Computed values

the Bethe-Salpeter equation for an X-ray absorption spectrum (on r²SCAN's bands) run on TlCuZrS3 [Cmcm] (remark: at one of S's 2 sites) finished: BSE absorption cross-section at the first S K-edge peak = 0.17 Mb
the Bethe-Salpeter equation for an X-ray absorption spectrum (on r²SCAN's bands) run on MgS7Sc4 [Cm] (remark: at one of S's 7 sites) finished: BSE absorption cross-section at the first S K-edge peak = 0.17 Mb